Simulation summary

crystal & case & theory & remark & electronic contribution to the reaction energy [eV] & Gibbs reaction energy at 200 °C, all gases at 1 bar each [eV] & Gibbs reaction energy at 300 °C, all gases at 1 bar each [eV] & Gibbs reaction energy at 400 °C, all gases at 1 bar each [eV] \\
\hline
the reaction MoOCl4(g) + 2 HCHO(g) → Mo(s) + CO2(g) + CO(g) + 4 HCl(g) & - & optB88-vdW//rev-vdW-DF2 & this method missed its lab check, putting depositions too far uphill & 1.13 & -0.97 & -1.35 & -1.73 \\
reaction Al(CH3CH(CH2)CH3)3(g) + CoCp(CO)2(g) → CoAl(s) + CpH(g) + CH3CH(CH3)CH3(g) + 2 CH3C(CH2)CH3(g) + 2 CO(g) & - & r²SCAN+rVV10//rev-vdW-DF2 & this method missed its lab check, putting depositions too far uphill & 1.40 & -1.66 & -2.25 & -2.83 \\
reaction NiCp(NO)(g) + 2/3 Si3H8(g) → NiSi2(s) + 2 C2H2(g) + CO(g) + 5/3 H2(g) + NH3(g) & - & RPBE//rev-vdW-DF2 & this method missed its lab check, putting depositions too far uphill & 1.10 & -1.64 & -2.18 & -2.72 \\
reaction RuOF4(g) + 2 N2H4(g) → Ru(s) + NHNH(g) + N2(g) + H2O(g) + 4 HF(g) & - & optB88-vdW//rev-vdW-DF2 & this method missed its lab check, putting depositions too far uphill & -3.41 & -6.40 & -6.95 & -7.50 \\
reaction 1/2 [Al(N(CH3)2)3]2(g) + 1/3 [CuI]3(g) → Cu(s) + Al(N(CH3)2)2I(g) + CH3NCH2(g) + 1/2 H2(g) & - & rev-vdW-DF2 & this method missed its lab check, putting depositions too far uphill & 1.49 & -0.04 & -0.31 & -0.59 \\
the reaction Ti(CH3CH(CH3)O)4(g) + Al(C2H5)3(g) → TiAl(s) + 2 CH3CH2CH3(g) + 2 CH3CHCH2(g) + C2H4(g) + 4 CO(g) + 11/2 H2(g) & - & RPBE//rev-vdW-DF2 & this method missed its lab check, putting depositions too far uphill & 10.05 & 0.14 & -1.59 & -3.32 \\
reaction RhH(PF3)4(g) + SiHCl3(g) + 1/2 H2(g) → RhSi(s) + 4 PF3(g) + 3 HCl(g) & - & rev-vdW-DF2 & this method missed its lab check, putting depositions too far uphill & 2.51 & -0.96 & -1.62 & -2.28 \\
the reaction Rh(acac)3(g) + AlH3(N(CH3)3)(g) → RhAl(s) + N(CH3)3(g) + 3 CH2CCHCCH(g) + 6 H2O(g) & acac: acetylacetonate & optB88-vdW//rev-vdW-DF2 & this method missed its lab check, putting depositions too far uphill & 9.65 & 2.64 & 1.28 & -0.07 \\
the reaction 1/2 [IrCl3]2(g) → Ir(s) + 3/2 Cl2(g) & - & r²SCAN+rVV10//rev-vdW-DF2 & this method missed its lab check, putting depositions too far uphill & 0.87 & 0.25 & 0.13 & 0.01 \\
the reaction 3 CoSi(s) + CoCp(CO)2(g) → 2 Co2Si(s) + SiO2(s) + 23/4 C(s) + 5/4 CH4(g) & - & rev-vdW-DF2 & this method missed its lab check, putting depositions too far uphill & -7.04 & -6.59 & -6.50 & -6.40 \\
reaction 38/3 CuAl2(s) + Cu(P(CH3)3)Cp(g) → 8/3 Al4C3(s) + 41/3 CuAl(s) + AlP(s) + 7 H2(g) & - & r²SCAN+rVV10//rev-vdW-DF2 & this method missed its lab check, putting depositions too far uphill & -5.61 & -9.37 & -9.83 & -10.30 \\
reaction Ru(s) + RuO4(g) → 2 RuO2(s) & - & r²SCAN+rVV10//rev-vdW-DF2 & this method missed its lab check, putting depositions too far uphill & -4.71 & -3.58 & -3.36 & -3.14 \\